First-principles data

HfO2 in the polar orthorhombic Pca2_1 structure with Y replacing 6.25% and Si replacing 3.12% of the cations, charge-balanced by vacancies on 1.56% of the O sites, fully relaxed, single Hf29Y2SiO63 SQS by r2SCAN+rVV10 → density 9.920 g/cm³, effective polar phonon frequency 300 cm-1
polar orthorhombic Hf0.5Zr0.5O2 (Pca2₁) with N on 3.12% of anion sites, charge-compensated by vacancies on 1.56% of O sites, fully relaxed, single Hf16Zr16O61N2 SQS by r2SCAN+rVV10 → density 8.213 g/cm³, effective polar phonon frequency 312 cm-1
Mg-substituted wurtzite Al0.67Sc0.33N, 12.5% on cation sites, with 4.17% of N sites vacant to compensate, fully relaxed, single Al26Sc16Mg6N46 SQS by r2SCAN+rVV10 → density 3.251 g/cm³, effective polar phonon frequency (perpendicular to c) 573 cm-1, effective polar phonon frequency (along c) 435 cm-1
w-Zn0.67Mg0.33O with 12.5% La and 6.25% compensating vacancies on the cation sublattice, fully relaxed, single Zn23Mg16La6O48 SQS by r2SCAN+rVV10 → density 4.919 g/cm³, effective polar phonon frequency (perpendicular to c) 338 cm-1, effective polar phonon frequency (along c) 294 cm-1
solid Zn(tmeda)(C3F5O2)(Et) (C3F5O2 has SMILES O=C([O-])C(F)(F)C(F)(F)F), molecular crystal, space group P21/c, 4 formula units per primitive cell by rev-vdW-DF2 → density 1.581 g/cm³, lattice constant along the unique axis 15.438 Å
niobium trialuminide (Al3Nb) in I4/mmm, aluminum atoms randomly occupying niobium lattice sites, DO22 structure, 6.2 defects/100 lattice sites = 25% of Nb positions by GGA-PBEsol → density 4.11 g/cm³, volume change from the perfect crystal with as many sites (uncertain by 0.5 points or more) 1.4 %
tetragonal (P42/nmc) ZrO2 with Ba on 6.25% of the cation sites and Mo on 6.25% of the cation sites, stress-free, one quasi-random Zr28Ba2Mo2O64 cell by r2SCAN+rVV10 (remark: the tetragonal cell is distorted, and is tetragonal only on average) → density 6.020 g/cm³, effective polar phonon frequency 222 cm-1
monoclinic (P21/c) Hf0.25Zr0.75O2 with Y on 12.5% of the cation sites and compensating vacancies on 3.12% of the O sites, stress-free, one quasi-random Zr21Hf7Y4O62 cell by r2SCAN+rVV10 → density 6.596 g/cm³, effective polar phonon frequency 338 cm-1
wurtzite Al0.75Sc0.25N with Be on 4.17% of the cation sites and O on 4.17% of the anion sites, stress-free, one quasi-random Al34Sc12Be2N46O2 cell by r2SCAN+rVV10 → density 3.335 g/cm³, effective polar phonon frequency (perpendicular to c) 626 cm-1, effective polar phonon frequency (along c) 513 cm-1
HfO2:Al (Pca2₁, 12.5% cation-site substitution, 3.12% of O sites vacant for charge balance), (001) film, -2% biaxial strain, one Hf28Al4O62 SQS by r2SCAN+rVV10 (remark: a more distorted form of the stress-free polar phase is lower) → density 9.938 g/cm³, effective polar phonon frequency 305 cm-1
charge-compensated Be-doped tetragonal HfO2 (P42/nmc) with Be on 3.12% of cation sites and vacancies on 1.56% of O sites, epitaxial constraint: polar phase (111), biaxial strain +2%, orientation of lowest energy for this phase, 1 SQS, Hf31BeO63 by r2SCAN+rVV10 (remark: the tetragonal cell is distorted, and is tetragonal only on average) → density 10.184 g/cm³, effective polar phonon frequency 257 cm-1
vacancy-compensated Gd-doped ZrO2 (monoclinic, P21/c) with 6.25% Gd on cation sites and 1.56% vacancies on O sites, epitaxial constraint: polar phase (111), biaxial strain +3%, orientation of lowest energy for this phase, 1 SQS, Zr30Gd2O63 by r2SCAN+rVV10 → density 6.034 g/cm³, effective polar phonon frequency 330 cm-1
monoclinic (P21/c) HfO2 with Y on 12.5% of the cation sites and F on 6.25% of the anion sites, stress-free, one quasi-random Hf28Y4O60F4 cell by r2SCAN+rVV10 → density 9.429 g/cm³, effective polar phonon frequency 339 cm-1
vacancy-compensated Be-doped Hf0.5Zr0.5O2 (monoclinic, P21/c) with 3.12% Be on cation sites and 1.56% vacancies on O sites, epitaxial constraint: polar phase (001), biaxial strain +2%, orientation of lowest energy for this phase, 1 SQS, Zr16Hf15BeO63 by r2SCAN+rVV10 → density 7.696 g/cm³, effective polar phonon frequency 350 cm-1
monoclinic (P21/c) ZrO2, clamped to the polar phase's (101) plane at -3% biaxial strain, in its own lowest orientation by r2SCAN+rVV10 (remark: the monoclinic phase is strongly distorted) → density 5.862 g/cm³, effective polar phonon frequency 309 cm-1
wz-AlN:Be,Sn with 8.33% Be and 8.33% Sn as percentages of all cation sites, fully relaxed, single Al40Be4Sn4N48 SQS by r2SCAN+rVV10 → density 3.724 g/cm³, effective polar phonon frequency (perpendicular to c) 630 cm-1, effective polar phonon frequency (along c) 577 cm-1
wurtzite AlN with Lu on 33.3% of the cation sites, (0001) film at +1% biaxial strain, one quasi-random Al32Lu16N48 cell by r2SCAN+rVV10 → density 6.129 g/cm³, effective polar phonon frequency (perpendicular to c) 570 cm-1, effective polar phonon frequency (along c) 465 cm-1
Pca21-phase HfO2 in which Zr fills adjacent cation planes normal to b in turn, on 25% of the cation sites, no external stress, supercell composition Hf24Zr8O64 by r2SCAN+rVV10 → density 9.410 g/cm³, effective polar phonon frequency 311 cm-1
solid Fe(tBu-amd)2, molecular crystal, space group Aea2, 2 formula units per primitive cell by rev-vdW-DF2 → density 1.156 g/cm³, shortest lattice constant 11.322 Å, middle lattice constant 13.521 Å, longest lattice constant 14.807 Å, lowest optical phonon wavenumber at Γ 36 cm-1
hexagonal wurtzite AlN containing lanthanum on 8.33% of cation sites, arranged as whole columns along [0001], no external stress, supercell composition Al44La4N48 by r2SCAN+rVV10 → density 3.769 g/cm³, effective polar phonon frequency (perpendicular to c) 583 cm-1, effective polar phonon frequency (along c) 566 cm-1
titanium nitride (TiN) in Fm-3m, aluminum atoms randomly occupying titanium lattice sites, c = 12.0/100 per lattice site, or 24% relative to Ti sites only by GGA-PBEsol → density 5.17 g/cm³, volume change from the perfect crystal with as many sites (uncertain by 0.5 points or more) -2.2 %
ZrO2:Cr (Pca2₁, 18.8% cation-site substitution, 4.69% of O sites vacant for charge balance), fully relaxed, single Zr26Cr6O61 SQS by r2SCAN+rVV10 (remark: the polar phase is strongly distorted) → density 5.732 g/cm³, effective polar phonon frequency 278 cm-1
La,Gd-codoped m-ZrO2 (P21/c), 3.12% La and 3.12% Gd per cation site, compensating V_O on 1.56% of O sites, fully relaxed, single Zr30LaGdO63 SQS by r2SCAN+rVV10 → density 5.906 g/cm³, effective polar phonon frequency 337 cm-1
Hf0.5Zr0.5O2:Ba (Pca2₁, 3.12% cation-site substitution, 1.56% of O sites vacant for charge balance), (001) film, -3% biaxial strain, one Zr16Hf15BaO63 SQS by r2SCAN+rVV10 → density 8.436 g/cm³, effective polar phonon frequency 326 cm-1